GaN/In0.125Al0.6875Ga0.1875N on ZnO(10−10) by HSE06 + spin-orbit coupling (remark: this method failed a lab check: barrier for holes) -> barrier height for holes going from GaN to In0.125Al0.6875Ga0.1875N 0.348 eV
Ga0.9375Al0.0625N–Ga0.6875In0.3125N heterointerface, coherently strained to (0001)-oriented ZnO by HSE06 + spin-orbit coupling (remark: this method failed a lab check: barrier for holes) -> barrier height for holes going from Ga0.9375Al0.0625N to Ga0.6875In0.3125N -0.246 eV